First-principles data

wurtzite GaN [P63mc], F interstitial next to a F interstitial (F_i–F_i), ground-state structure at each charge state q; HSE06 hybrid DFT (remark: not checked against measurements); transition level above valence band (-1/-2): 2.11 eV; pressure coefficient of the transition level's height above the valence band (-1/-2): 9 meV/GPa; pressure coefficient of the transition level's depth below the conduction band (-1/-2): 30 meV/GPa
gas-phase abstraction Ir(MeCp)(cod) + H → Ir(cyclo[C(CH2)CHCHCHCH])(cod) + H2, cod: 1,5-cyclooctadiene; r2SCAN-D4//ωB97X-D3(BJ) (remark: the same calculation in ωB97M-V missed its lab check on transition metals' reaction enthalpies); reaction enthalpy at 298 K: -69.6 kJ/mol
unsupported 6-cation-layer HfO2 (100) slab cleaved from the centrosymmetric orthorhombic Pbcn phase, 2 adsorbed H2O per face per 30 Å² surface unit cell, indices based on a 4.9 × 5.7 × 5.2 Å unit cell; r2SCAN+rVV10 (remark: not checked against measurements); mean bond length in cation layer 1 (counted from the surface, mean of both faces): 2.074 Å; mean bond length in cation layer 2 (counted from the surface, mean of both faces): 2.080 Å; mean bond length in cation layer 3 (counted from the surface, mean of both faces): 2.081 Å
gas-phase reaction Zr(NHtBu)4 → Zr(NHtBu)3 + NHtBu; PBE0-D3(BJ); Zr-N distance to the leaving ligand in the reactant: 2.057 Å; total Wiberg-Mayer bond order to the leaving ligand: 0.97; relaxed force constant of the bond that breaks: 265 N/m; Bader charge on the leaving ligand in the reactant: -0.61 e; electronic dissociation energy to unrelaxed fragments: 421 kJ/mol
Nb(110) with a terrace Br coverage of 3.3 nm⁻², etch step *NbBr + *Br → NbBr2(g) (the Nb is an adatom, and takes Br from the terrace), 1.23 nm² surface cell; RPBE//r2SCAN+rVV10 (remark: not checked against measurements; the open-shell product is less sure); overall barrier (largest rise from any state to a later one, desorption included): 3.87 eV
amorphous In-Ga-Zn-O (In:Ga:Zn = 2:1:1), O atom (bonded to 2 In and 1 Ga at 1.80 to 2.14 Å), defect-free, melt-quenched sample 2; r2SCAN meta-GGA (remark: such values missed their lab check; a learned potential made the glass); quadrupole coupling C_Q of ¹⁷O: 4.74 MHz; field-gradient asymmetry η: 0.87
a-InGaZnO4 with 6.9 OH/nm², reaction O-H* + HfCl4 → O-HfCl3* + HCl (first ligand exchange), 1.16 nm² surface cell; transition-state theory on rev-vdW-DF2//r2SCAN+rVV10 (remark: r2SCAN+rVV10 missed its lab check on barriers; a more strongly bound state lies off this path; one patch of a glass that a learned potential made; the products lie above the transition state); log10 of the rate constant of crossing the barrier in s⁻¹ (from the adsorbed state, 100 °C): 1.1; log10 of the rate constant of crossing the barrier in s⁻¹ (from the adsorbed state, 200 °C): 3.6; log10 of the rate constant of crossing the barrier in s⁻¹ (from the adsorbed state, 300 °C): 5.2; log10 of the rate constant of crossing the barrier in s⁻¹ (from the adsorbed state, 400 °C): 6.3
gas-phase reaction Ru(chd)(CO)3 → Ru(chd)(CO)2 + CO, chd: 1,3-cyclohexadiene; a collision-limit estimate on CCSD(T)//PBE0-D3(BJ) with Lindemann falloff (remark: not checked against measurements); log10 of an upper bound on the rate constant in s⁻¹ (300 °C, in 100 Pa of N2): 3.7
W(110) (clean surface), diethyl sulfide adsorbed, 1.13 nm² supercell; r2SCAN+rVV10; shortest distance from the molecule's S to the surface's W: 2.43 Å; net Bader charge of the adsorbed molecule: -0.19 e
NiAl [Pm-3m], free-standing (111) slab, 0.74 nm thick,, 9 atomic layers, Al-terminated on both sides, ordered O adlayer of 7.1 atoms/nm² on the top surface, T = 300 K, transport along [1-21]; r2SCAN meta-GGA (remark: not checked against measurements); ballistic conductance per width: 4.70 G₀/nm; ballistic conductance per cross-sectional area: 0.490 ×10¹⁵ S/m²; ratio to the bulk's ballistic conductance per area: 0.468; ratio to the bulk's conductivity (at the same constant relaxation time): 0.405; ratio to the clean film's ballistic conductance (along the same crystal direction): 0.518
bare Ru(0001) slab, C atom (bonded to 3 H and N; C-N 1.44 Å; one of 4 alike) of intact adsorbed Sn(NMe2)4, adsorbed at a surface density of 0.99 × 10¹⁴ per cm²; PBEsol ΔSCF on r2SCAN+rVV10 geometries (remark: not checked against measurements; partly dissociated, with a bond stretched by over 18%; at best metastable, as a reacted form is lower); core-level C 1s binding-energy shift (relative to C bonded to 3 H and N in gaseous Sn(NMe2)4, after adding the adsorbate-free surface's work function): -1.06 eV
Σ3 [1-10] asymmetric tilt grain boundary with (77-5)/(-1 -1 11) boundary planes in fcc Ir; RPBE (remark: the same calculation in r2SCAN missed its lab check); grain boundary energy: 1.348 J/m²